First-principles data

Within r2SCAN+rVV10, a (103)-oriented surface of ZnBeO2 (zinc beryllium oxide) (I-42d) is found to have a specific surface energy of 1.83 J/m2. A (11-20)-oriented surface of HgZnO2 (mercury zinc oxide) (R-3m) was studied in r2SCAN, where its specific surface energy equals 0.53 J/m2. The (0001) surface of CaMg2N2 (P-3m1) was studied in r2SCAN, where its specific surface energy equals 0.95 J/m2. A (131)-oriented surface of LaAg2Sb2 (lanthanum silver antimonide) (Cmcm) was studied in r2SCAN+rVV10, where its specific surface energy equals 0.93 J/m2. Within r2SCAN+rVV10, the (130) surface of KCdScTe3 (Cmcm) is found to have a specific surface energy of 0.40 J/m2. The (101) surface of ZrTi2Ga4 (I4/mmm) was studied in r2SCAN, where its specific surface energy equals 1.54 J/m2. A (001)-oriented surface of HgTl5Te2 (mercury thallium telluride) (I4/mcm) was studied in r2SCAN, where its specific surface energy equals 0.15 J/m2. A (001)-oriented surface of Hg2ZnSe3 (mercury zinc selenide) (Imm2) was studied in r2SCAN+rVV10, where its specific surface energy equals 0.39 J/m2. A (103)-oriented surface of DyFe2B2 (dysprosium iron boride) (I4/mmm) was studied in r2SCAN, where its specific surface energy equals 2.02 J/m2. The (40-1) surface of Dy2BC (C2/m) was studied in r2SCAN, where its specific surface energy equals 1.36 J/m2. Within r2SCAN, a (010)-oriented surface of AgCoF6 (silver cobalt fluoride) (P-1) is found to have a specific surface energy of 0.15 J/m2. Within r2SCAN+rVV10, the (102) surface of Ba5Sb2O2 (P4/mmm) (remark: may be polar) is found to have a specific surface energy of 0.68 J/m2. Within r2SCAN+rVV10, a (0001)-oriented surface of 2H-SnS2 (P-3m1) is found to have a specific surface energy of 0.14 J/m2. A (01-12)-oriented surface of Co-Ga compound Co2Ga3 (P-3m1) (ISPIN = 1) was studied in LDA, where its specific surface energy equals 1.84 J/m2. A (211)-oriented surface of MgP2 (magnesium phosphide) (I4122) was studied in r2SCAN (remark: may be polar), where its specific surface energy equals 0.78 J/m2. A (100)-oriented surface of Mg3Hg2Se5 (magnesium mercury selenide) (I-4m2) was studied in r2SCAN+rVV10, where its specific surface energy equals 0.49 J/m2.